According to r2SCAN ΔSCF, a metal with a share of the trapped electrons at an O vacancy holding one H (charge -1; with two electrons trapped on metals) in In-Ga-Zn oxide (amorphous, 4:2:3 metal atomic ratio) (remark: not checked against measurements; a learned potential made the glass; without the cell's charged background, about 0.2 eV higher per unit of positive charge; most sites may ionize in a larger cell; some sites include a lasting rearrangement of the glass; most sites are probably less stable than at charge +1) has a core-level In 3d binding-energy shift (relative to its element's mean in the defect-free film, mean over 18 sites where that is In) of -0.40 eV, a core-level In 3d binding-energy shift (relative to its element's mean in the defect-free film, lowest of 18 sites where that is In) of -0.99 eV, a core-level In 3d binding-energy shift (relative to its element's mean in the defect-free film, highest of 18 sites where that is In) of 0.17 eV, a core-level In 3d binding-energy shift (relative to its element's mean in the defect-free film, mean over the 6 sites where it's bonded to 3 O) of -0.49 eV, a core-level In 3d binding-energy shift (relative to its element's mean in the defect-free film, mean over the 3 sites where it's bonded to 3 O and 1 H) of -0.14 eV and a core-level In 3d binding-energy shift (relative to its element's mean in the defect-free film, mean over the 7 sites where it's bonded to 4 O) of -0.36 eV. At the HSE level, the point defect B_N in monoclinic yttrium aluminum nitride YAl₃N₄ in Cm, #8 (ordered alloy, substitution at a 2a site surrounded by 2 aluminum and 2 yttrium atoms, on average 1.99 Å away) (remark: a charge may not be stable; the host's gap may be too narrow) shows a transition level above valence band (+2/+1) of 2.36 eV, a transition level below conduction band (+2/+1) of 1.38 eV, a transition level above valence band (+1/0) of 2.54 eV and a transition level below conduction band (+1/0) of 1.20 eV. According to harmonic transition-state theory on r2SCAN+rVV10//rev-vdW-DF2, the reaction Al(N(CH3)2)3F* → Al(N(CH3)2)3* + F* on Al-terminated γ-TiAl(110) (remark: the same calculation in rev-vdW-DF2 missed its lab check on barriers; the slab's lower magnetic state isn't used) has a log10 of the forward rate constant in s⁻¹ (200 °C) of 6.9, a log10 of the forward rate constant in s⁻¹ (300 °C) of 8.1, a log10 of the forward rate constant in s⁻¹ (400 °C) of 9.0 and a log10 of the backward rate constant in s⁻¹ (300 °C, per site at unit coverages) of 8.8. At the r2SCAN molecular dynamics level, one impact of a neutral 15 eV He atom on bare W(100) (incident along the normal, on a line that passes 1.65 Å from W at the top and 1.80 Å from W at the top, slab at 0 K, depths below the host's highest atom, negative above it) (remark: one trajectory, not a mean) shows a kinetic energy of the projectile (at 16.2 fs) of 0.65 eV, a kinetic energy of the projectile (at 18.8 fs) of 6.28 eV, a kinetic energy of the projectile (at 25.7 fs) of 11.19 eV, a kinetic energy of the projectile (at 28.4 fs) of 12.52 eV, a kinetic energy of the projectile (at 31.1 fs) of 13.01 eV and a kinetic energy of the projectile (at 36.2 fs) of 13.25 eV. At the r2SCAN+rVV10 level, the band of the Mo-O stretch of O bonded to Al and Mo (one mode per cell) at the reacting site after the step O-H* + MoF6 → O-MoF5* + HF on hydroxylated α-Al2O3(0001), with 15.3 bridging OH per nm² (1.4 nm² cell) (remark: the product may have lower forms) shows a mean length of the stretching bonds of 1.759 Å, a Cartesian force constant between the bond's two atoms (along the bond) of 31.9 eV/Å² and a share of the named motion in the band of 76 %. At the ωB97M-V/SMD//B3LYP-D4 level, the aqueous oxidation of the Si-Si bond of SiH(GeH3)(SiH3)-SiH3 (a cluster model of SiGe) by peracetic acid (single-step oxidation in 1 M etchant, 3 extra water molecules treated explicitly) (remark: this method missed its lab check) shows a Gibbs energy barrier at 25 °C (largest rise from the reactants or any minimum reached first) of 114.3 kJ/mol, a log10 of the Eyring rate per bond in s⁻¹ (25 °C, 1 mol/L of etchant) of -7.2 and a log10 of the second-order Eyring rate constant per bond in L mol⁻¹ s⁻¹ (25 °C, dilute limit) of -7.2. At the r2SCAN with HSE06 band edges + a polaron self-interaction correction level, the point defect Gd_Ta in B-O₅Ta₂ (at the chemical-potential limit giving the lowest formation energy, Δμ(Gd) = -9.02 eV, Δμ(Ta) = -8.07 eV (elemental references)) (remark: the guest's 4f shell is frozen; not checked against measurements) shows a formation energy with Fermi level at valence band top (charge -1) of 6.16 eV. At the r2SCAN+rVV10 level, the etch step *TiF + *F → TiF2(g) (the Ti is an adatom, and takes F from the terrace) on Ti(0001) with 7.6 F per nm² on its terrace (1.19 nm² cell) (remark: not checked against measurements; its electronic state is in doubt; r2SCAN+rVV10's magnetism here may be an artefact; the initial surface has a lower form; the open-shell product is less sure) shows a reaction energy (to the separated products) of 4.26 eV. According to PBEsol ΔSCF on r2SCAN+rVV10 geometries, a surface O atom (bonded to 3 Ir, and to Si of the adsorbate; 0.1 Å above the adsorbate-free surface's top heavy atom) beside intact adsorbed SiHCl3 on Ir(111) with a quarter monolayer of O adsorbed at fcc hollows in a (2×2) pattern (θ = 0.98 nm⁻²) (remark: its lab check passed, but had no case like this; partly dissociated, with a bond stretched by over 18%; at best metastable, as a reacted form is lower) has a core-level O 1s binding energy (from the Fermi level, calibrated to one measured line) of 530.89 eV. At the PBE0-D3(BJ)//ωB97X-D3(BJ) level, the gas-phase ion-pair formation e⁻ + SiPhCl3 → SiPhCl2⁺ + Cl⁻ + e⁻ (remark: not checked against measurements) shows a thermochemical threshold energy at 0 K of 7.94 eV. According to r2SCAN+rVV10, beryllium-doped HfO₂ in the polar Pca2_1 phase, Be on 6.25% of cation sites with compensating V_O on 3.12% of O sites (fully relaxed at zero stress, one Hf₃₀Be₂O₆₂ special quasirandom structure, uniform switching path that exchanges the polar and spacer layers) (remark: another path to the same state is lower) has a volume per cation site (at the transition state) of 35.04 Å³ and a calculated band gap (at the transition state) of 4.65 eV. At the r2SCAN+rVV10 level, HBr on unpassivated, bare Cu(111) (coverage 1.14 × 10¹⁴ cm⁻², molecular state) (remark: this method missed its lab check; at best metastable, as a reacted form is lower in r2SCAN+rVV10) shows an adsorption energy (negative if bound) of -0.31 eV. At the r²SCAN level, an O atom (bonded to 1 In and 2 Ga; 3.98 Å from the defect) at interstitial H (charge -1; as a hydroxyl; nearest metals Ga at 2.4 Å, In at 2.8 Å, In at 2.9 Å, In at 3.1 Å and Ga at 3.1 Å) in In-Ga-Zn oxide (amorphous, 3:2:1 metal atomic ratio) (remark: such values missed their lab check; a learned potential made the glass; metals trap two of the electrons, and in HSE06 such forms are almost never as stable as charge +1; includes a lasting rearrangement of the glass) shows a quadrupole coupling C_Q of ¹⁷O of 6.18 MHz and a field-gradient asymmetry η of 0.36. According to r2SCAN + Boltzmann transport with a constant mean free path, HfSb2 in P4/nmm (r2SCAN structure) (remark: not checked against measurements) has a transverse orbital magnetoresistance Δρ/ρ (averaged over three axes, with field times mean free path at 100 T nm) of 1.5 %, a transverse orbital magnetoresistance Δρ/ρ (averaged over three axes, with field times mean free path at 1000 T nm) of 53 %, a longitudinal orbital magnetoresistance Δρ/ρ (averaged over three axes, with field times mean free path at 100 T nm) of 0.50 % and a longitudinal orbital magnetoresistance Δρ/ρ (averaged over three axes, with field times mean free path at 1000 T nm) of 7.7 %. At the transition-state theory on optB88-vdW//r2SCAN+rVV10 (no better than guessing on published processes) level, the initial uptake of HfCl4 after the inhibitor acetic acid (100 Pa; a full layer wherever it stays) on disordered RuO2 layer on Ru(0001), with 3.8 OH per nm² (a model of ruthenium's native oxide) versus amorphous SiO2 with 4.1 OH per nm² (p_precursor = 10 Pa) (remark: r2SCAN+rVV10 missed its lab check on sticking probabilities; first steps on ideal surfaces, not a film's selectivity; one patch of a glass that a learned potential made; the limits are for a further step that takes 1 s or no time; the slab has a lower form; this approach missed its lab check on selectivity; uptake on SiO2 may be too low; uptake on oxidised Ru is rough) shows a lower limit of log10 of the uptake rate on oxidised Ru over that on SiO2 (150 °C) of 0.0 and a upper limit of log10 of the uptake rate on oxidised Ru over that on SiO2 (150 °C) of 2.3. At the HSE06-D3//r2SCAN+rVV10 level, BF3 adsorbed on Si0.5Ge0.5(100)-(2×1), with one H on each dimer atom (coverage 0.82 per nm², intact) (remark: not checked against measurements; one random arrangement of the alloy) shows an adsorption energy (negative if bound) of -0.20 eV. According to RPBE//rev-vdW-DF2, MoO₂Cl₂* → MoO₂Cl* + Cl* on Mo(110) (remark: it probably has a faster way to split) has an activation barrier from the adsorbed reactant of 0.49 eV and an energy of the transition state relative to the gas-phase reactant of -2.39 eV. According to transition-state theory on ωB97M-V//r2SCAN+rVV10, the reaction [C2H5O]* + MoO2Cl2 → Cl* + [C2H5O]MoO2Cl at a full inhibitor layer of ethanol (bound by EtOH + OH* → C2H5O* + H2O; 3.4 per nm²) on a-WO₃ surface (4.1 OH nm⁻²) representing the native oxide of tungsten (1.46 nm² periodic slab, gas held at 10 Pa) (remark: not checked against measurements; from a constrained structure, not a true saddle; one patch of a glass that a learned potential made; the products lie above the transition state; with estimated vibrations) has a log10 of the rate constant of the reaction from the adsorbed state in s⁻¹ (400 °C) of -3.6. At the harmonic transition-state theory on optB88-vdW//rev-vdW-DF2 level, CH₃NH₂* → CH₂NH₂* + H* on Al/Sc-terminated Al₃Sc(111) (remark: the same calculation in rev-vdW-DF2 missed its lab check on barriers) shows a log10 of the forward rate constant in s⁻¹ (200 °C) of -0.7, a log10 of the forward rate constant in s⁻¹ (300 °C) of 1.6, a log10 of the forward rate constant in s⁻¹ (400 °C) of 3.2, a log10 of the backward rate constant in s⁻¹ (300 °C, per site at unit coverages) of 2.4 and a log10 of the reaction probability per collision from the gas (300 °C) of -4.8. According to transition-state theory on ωB97M-V//r2SCAN+rVV10 with a CCSD(T) cluster correction, the reaction O-H* + InMe3 → O-InMe2* + CH4 (first ligand exchange) on α-cristobalite SiO₂(101) with 4.9 single Si-OH groups per nm² (1.63 nm² supercell) (remark: r2SCAN+rVV10 missed its lab check on barriers) has a log10 of the rate constant of crossing the barrier in s⁻¹ (from the adsorbed state, 300 °C) of 6.2 and a log10 of the rate constant of crossing the barrier in s⁻¹ (from the adsorbed state, 400 °C) of 7.1. At the HISS level, interstitial H near the interface of fully strained Si₀.₇₅Ge₀.₂₅ on Si(001) (4.1 Å into the Si from interface 1, bonded to 2 Si at charge +1, bonded to 1 Si at charge -1, Fermi level at the VBM of Si0.75Ge0.25, against H2 molecules) (remark: one site in one model; not checked against measurements) shows a formation energy (charge 0) of 1.86 eV and a formation energy (charge -1) of 2.51 eV. According to transition-state theory on ωB97M-V//r2SCAN+rVV10, the reaction O-[C3H9Si]* + Zr(NMe2)4 → O-Zr(NMe2)3* + [C3H9Si]NMe2 (Zr(NMe2)4 = tetrakis(dimethylamido)zirconium) at a full inhibitor layer of (dimethylamino)trimethylsilane (bound by SiMe3(NMe2) + H* → SiC3H9* + C2H7N; 3.0 per nm²), less one molecule per cell, on hydroxylated m-ZrO₂(1̄11) with 4.5 bridging OH/nm² (1.33 nm² periodic slab, gas held at 10 Pa) (remark: not checked against measurements; from a constrained structure, not a true saddle; the top may be a constrained point on the way into the layer; with estimated vibrations) has a log10 of the net rate per site in s⁻¹, ignoring competing reactions (150 °C) of -9.4, a log10 of the net rate per site in s⁻¹, ignoring competing reactions (250 °C) of -8.8 and a log10 of the net rate per site in s⁻¹, ignoring competing reactions (350 °C) of -8.4. At the r2SCAN on HSE06 geometries level, a N_Si-V_Si pair in diamond cubic Si (charge 0, spin 1/2, about Cs symmetry, nucleus: Si with 3 Si at 2.33 to 2.34 Å, with the most spin) (remark: the isotropic part lacks core polarization) shows an isotropic ²⁹Si hyperfine coupling a of -320 MHz and an axial ²⁹Si hyperfine coupling b (A∥ = a + 2b) of -55.8 MHz. At the DD-RSH-CAM level, the point defect K_Al in zinc-blende AlAs in F4̄3m, #216 (remark: not converged with the cell's size) shows an emission width at 300 K (electron capture at charge 0) of 0.41 eV.